DFT results

a single Ir adatom at a B step (with a triangular microfacet) of Pt(111)
functional: transition-state theory on PBEsol
remark: the same calculation in r2SCAN+rVV10 missed its lab check on barriers; functionals disagree on its spin
adatom jump rate per path on the terrace at 25 °C: 5.3e+07 s⁻¹
adatom jump rate per path on the terrace at 100 °C: 4.5e+08 s⁻¹
adatom jump rate per path on the terrace at 250 °C: 5.3e+09 s⁻¹
adatom jump rate per path on the terrace at 400 °C: 2.1e+10 s⁻¹

single Pt adatom at a close-packed step of Ni(100)
functional: transition-state theory on RPBE
remark: the same calculation in r2SCAN+rVV10 missed its lab check on barriers; the search for paths was incomplete; a saddle lies slightly off the traced path
adatom jump rate per path on the terrace at 25 °C: 0.00057 s⁻¹
adatom jump rate per path on the terrace at 100 °C: 0.78 s⁻¹
adatom jump rate per path on the terrace at 250 °C: 2900 s⁻¹
adatom jump rate per path on the terrace at 400 °C: 280000 s⁻¹

isolated Pd adatom at the A-type step (square microfacet) of Ir(111)
functional: transition-state theory on r2SCAN+rVV10
remark: this method missed its lab check on barriers
adatom jump rate per path on the terrace at 25 °C: 6e+08 s⁻¹
adatom jump rate per path on the terrace at 100 °C: 3e+09 s⁻¹
adatom jump rate per path on the terrace at 250 °C: 1.9e+10 s⁻¹
adatom jump rate per path on the terrace at 400 °C: 5.4e+10 s⁻¹

isolated Fe adatom at the A-type step (square microfacet) of Au(111)
functional: transition-state theory on PBEsol with r2SCAN+rVV10's prefactor
remark: the same calculation in r2SCAN+rVV10 missed its lab check on barriers; the adatom is metastable, as it's lower once it enters or rearranges the surface; only a scale, as the barrier is under 3 kT
adatom jump rate per path on the terrace at 250 °C: 2.1e+11 s⁻¹
adatom jump rate per path on the terrace at 400 °C: 3.5e+11 s⁻¹

Au/Ru(0001) (single adatom, B step, triangular microfacet)
functional: transition-state theory on PBEsol
remark: the same calculation in r2SCAN+rVV10 missed its lab check on barriers; only a scale, as the barrier is under 3 kT
adatom jump rate per path on the terrace at 250 °C: 6.8e+10 s⁻¹
adatom jump rate per path on the terrace at 400 °C: 1.3e+11 s⁻¹

a single Al adatom at a close-packed step of Nb(110)
functional: transition-state theory on PBEsol
remark: the same calculation in r2SCAN+rVV10 missed its lab check on barriers
adatom jump rate per path on the terrace at 25 °C: 1.2e+08 s⁻¹
adatom jump rate per path on the terrace at 100 °C: 9.6e+08 s⁻¹
adatom jump rate per path on the terrace at 250 °C: 9.8e+09 s⁻¹
adatom jump rate per path on the terrace at 400 °C: 3.6e+10 s⁻¹

Rh/Rh(111), single adatom at a B-type step with alternating Rh and Bi edge atoms
functional: transition-state theory on r2SCAN+rVV10 with PBEsol's prefactor
remark: this method missed its lab check on barriers; the slab's magnetism may be an artefact; the added element's arrangement is assumed
adatom jump rate per path on the terrace at 25 °C: 1.6e+09 s⁻¹
adatom jump rate per path on the terrace at 100 °C: 6.8e+09 s⁻¹
adatom jump rate per path on the terrace at 250 °C: 3.5e+10 s⁻¹
adatom jump rate per path on the terrace at 400 °C: 8.7e+10 s⁻¹

isolated Bi adatom at the A-type step (square microfacet) of Os(0001)
functional: transition-state theory on PBEsol with r2SCAN+rVV10's prefactor
remark: the same calculation in r2SCAN+rVV10 missed its lab check on barriers
adatom jump rate per path on the terrace at 25 °C: 2.4e+09 s⁻¹
adatom jump rate per path on the terrace at 100 °C: 8.3e+09 s⁻¹
adatom jump rate per path on the terrace at 250 °C: 3.5e+10 s⁻¹

Mo/Ag(111) (single adatom, B step, triangular microfacet)
functional: transition-state theory on RPBE with r2SCAN+rVV10's prefactor
remark: the same calculation in r2SCAN+rVV10 missed its lab check on barriers; the adatom is metastable, as it's lower once it enters or rearranges the surface; only a scale, as the barrier is under 3 kT
adatom jump rate per path on the terrace at 25 °C: 5.8e+11 s⁻¹
adatom jump rate per path on the terrace at 100 °C: 6.6e+11 s⁻¹
adatom jump rate per path on the terrace at 250 °C: 7.7e+11 s⁻¹
adatom jump rate per path on the terrace at 400 °C: 8.3e+11 s⁻¹